First-principles data

SnSi5 (space group Imm2), on the lattice of GeSi5 by HSE06 → calculated band-gap energy 0.66 eV